First-principles data

copper [Fm-3m], substitutional-interstitial F-H pair (F on the Cu site), supercell, N_sites = 108; DFT (r2SCAN); F-H distance (in the most stable configuration found): 2.40 Å
gaseous HF⁺, doublet, cation of: hydrogen fluoride; ωB97X-D3(BJ); F-H distance: 1.012 Å